When tetragonal SrCrF₄ in P4/mmm (transition: Néel) is calculated with r2SCAN+U fit to orders, the Curie-Weiss temperature by the fit to orders is -102 K, the magnon bandwidth by the fit to orders is 14 meV and the magnon speed by the fit to orders is 8.3 km/s. We ran r2SCAN+U fit to orders on monoclinic Mg₂FeO₃ in C2/m (transition: Curie) and found that its Curie-Weiss temperature by the fit to orders is 55 K. When Mg3NiS4 in Pm-3m (transition: Néel) is calculated with r2SCAN+rVV10 fit to orders, the Curie-Weiss temperature by the fit to orders is -1327 K, the magnon bandwidth by the fit to orders is 264 meV and the magnon speed by the fit to orders is 116.1 km/s. We ran r2SCAN+U fit to orders on orthorhombic MnH₂F₄ in Fdd2 (transition: Néel) and found that its Curie-Weiss temperature by the fit to orders is -41 K, its magnon bandwidth by the fit to orders is 4 meV and its magnon speed by the fit to orders is 1.7 km/s. We ran r2SCAN fit to orders on tetragonal CrO in P4₂/mmc (transition: Néel) and found that its Curie-Weiss temperature by the fit to orders is -1281 K and its magnon bandwidth by the fit to orders is 189 meV. When monoclinic K₅Co₂F₁₂ in C2/m (transition: Curie) is calculated with r2SCAN+U fit to orders, the Curie-Weiss temperature by the fit to orders is -5 K. We ran r2SCAN fit to orders on tetragonal spinel Mn₃O₄ (transition: Néel) and found that its Curie-Weiss temperature by the fit to orders is -501 K. When Mn3O4 (I41/amd) is measured, the Curie-Weiss temperature is -564 K (hausmannite, approximate Curie-Weiss fit at high temperature). When tetragonal Rb₂NiF₅ in P4/mmm (transition: Néel) is calculated with r2SCAN+U fit to orders, the Curie-Weiss temperature by the fit to orders is -293 K, the magnon bandwidth by the fit to orders is 145 meV and the magnon speed by the fit to orders is 88.1 km/s. When zinc blende MnO (transition: Néel) is calculated with r2SCAN+U fit to orders, the Curie-Weiss temperature by the fit to orders is -1131 K and the magnon bandwidth by the fit to orders is 54 meV. In the lab, MnO (fcc, Fm-3m) shows a Curie-Weiss temperature of -610 K. We ran r2SCAN+rVV10 fit to orders on spinel CoCr₂O₄ in Fd-3m (transition: Curie) and found that its Curie-Weiss temperature by the fit to orders is -497 K. As measured, it has a Curie-Weiss temperature of -650 K (spinel). When monoclinic MnCrO₄ in P2₁/c (transition: Curie) is calculated with r2SCAN+U fit to orders, the Curie-Weiss temperature by the fit to orders is 153 K. We ran r2SCAN fit to orders on Mg3Fe9Cr4O24 in P1 (transition: Néel) and found that its Curie-Weiss temperature by the fit to orders is -1435 K. When triclinic LiMn₂(PO₄)₂ in P1 (transition: Curie) is calculated with r2SCAN+U fit to orders, the Curie-Weiss temperature by the fit to orders is 60 K. When monoclinic Na₃Mo₂Br₉ in Cm (transition: Néel) is calculated with r2SCAN+U fit to orders, the Curie-Weiss temperature by the fit to orders is -220 K. We ran r2SCAN+rVV10 fit to orders on monoclinic RuTcI₄Cl₂ in C2/m (transition: Néel) and found that its Curie-Weiss temperature by the fit to orders is -178 K, its magnon bandwidth by the fit to orders is 28 meV and its magnon speed by the fit to orders is 24.4 km/s. When triclinic Mn₂F₅ in P-1 is calculated with r2SCAN+U fit to orders, the Curie-Weiss temperature by the fit to orders is 232 K and the mean-field Néel temperature by the fit to orders is 312 K. When Mn2F5 (phase not stated) is measured, the Curie-Weiss temperature is -45 K (magnetic susceptibility).